We ran r2SCAN on CaCuScTe2S (Cmcm) and found that its V_zz(Te) is 10.6 ×10²¹ V/m², its electric field gradient asymmetry η at the tellurium nucleus is 0.19, its V_zz(S) is 3.96 ×10²¹ V/m², its electric field gradient asymmetry η at the sulfur nucleus is 0.25, its size of the S NMR quadrupolar coupling C_Q is 6.65 MHz and its maximum sulfur nuclear quadrupole resonance (NQR) frequency is 3.36 MHz.
We ran r2SCAN on Cu6Y2Ca (P6/mmm, No. 191) and found that its ε″ (interband, 3 eV) is 9.1 and its ε″ (interband, 5 eV) is 4.2.
We ran r2SCAN on AuPtPd (C2/m, No. 12) and found that its ε″ (interband, 0.5 eV) is 110, its ε″ (interband, 0.75 eV) is 111, its ε″ (interband, 1 eV) is 64, its ε″ (interband, 1.25 eV) is 44, its ε″ (interband, 1.5 eV) is 30 and its ε″ (interband, 2 eV) is 18.
When AuMg11Y (C2/m, No. 12) is calculated with r2SCAN, the 4d orbital population per Y atom (occupied states) is 2.7, the DOS-weighted average of E − E_F over occupied Y 4d states is -1.13 eV, the 5d orbital population per Au atom (occupied states) is 9.8 and the DOS-weighted average of E − E_F over occupied Au 5d states is -5.08 eV.
When ZrPdAu4 (C2/m) is calculated with r2SCAN, the ħω_p is 3.51 eV, the root mean square (RMS) electron velocity on the Fermi surface is 5.23 ×10⁵ m/s, the ρ·λ is 22.5 ×10⁻¹⁶ Ω m², the minimum plasma energy ħω_p is 3.29 eV, the largest intraband plasma frequency is 3.69 eV and the best-axis ρλ is 20.7 ×10⁻¹⁶ Ω m².
When Pb2AsAt (R-3m, No. 166) is calculated with r2SCAN+rVV10, the reflectance at 450 nm is 65 %, the reflectance at 550 nm is 57 %, the reflectance at 633 nm is 54 % and the reflectance at 650 nm is 53 %.
We ran r2SCAN on Pt5Sr2Ge3 (Ibam, No. 72) and found that its minimum Pt–Ge interatomic distance is 2.46 angstrom and its minimum Sr–Pt interatomic distance is 3.18 angstrom.
When Rh2MgSb (P4/mmm, No. 123) is calculated with r2SCAN, the ε″ (interband, 3 eV) is 11 and the ε″ (interband, 5 eV) is 7.0.
We ran r2SCAN on Hf2RhAu6 (C2/m) and found that its ΔE_f is -0.47 eV per atom.
When NbSnSe2 (P-6m2, No. 187) is calculated with r2SCAN, the unscreened Drude plasma frequency ħω_p is 3.93 eV, the lowest of the three principal unscreened plasma energies is 2.03 eV, the lowest plasmon frequency is 19.17 eV, the fraction of incident sunlight absorbed by an opaque specimen is 51 %, the visible light transmission (VLT) through a 10 nm film is 40 % and the hyperbolic bandwidth is 0.25 eV.
We ran r2SCAN+rVV10 on ZrInSb (P4/nmm) (remark: metallic, and in good metals electrons carry most of the heat) and found that its Pugh ratio (K/G) is 1.57, its longitudinal sound velocity is 3.87 km/s, its transverse sound velocity is 2.27 km/s, its mean sound velocity v_m is 2.52 km/s, its Debye temperature T_D is 259 K and its minimal lattice thermal conductivity (k_min) is 0.56 W/(m·K).
We ran r2SCAN+U+rVV10 on Cs5V2Cl12 (P-1) and found that its ΔE_f is -1.83 eV per atom.
When Tl3Pm2AcTe6 (C2/m) is calculated with r2SCAN+rVV10, the electron effective mass in a direction tilted 3 degrees from the a axis is 0.37 m_0, the conduction-band effective mass along b is 0.55 m_0 and the m_e* at 3° from the ab-plane normal is 1.9 m_0.
We ran r2SCAN + SOC on AuLaSrO3 (Cmcm, No. 63) and found that its SOC-corrected r2SCAN band gap is 2.40 eV.
When Tl2Ag2USe4 (C2/m) is calculated with r2SCAN+rVV10, the effective mass of holes in the b direction is 2.9 m_0, the hole eff. mass (6° from bc-plane normal) is 4.5 m_0 and the effective mass of holes at 6° to the c-axis is 7.9 m_0.
We ran r2SCAN on Sn5Mg2 (Pmmn, No. 59) and found that its abs. cross section per particle volume (small sphere in water, 400–700 nm) is 7.2 μm²/μm³ and its abs. cross section per particle volume (small sphere in water, 700–1350 nm) is 1.9 μm²/μm³.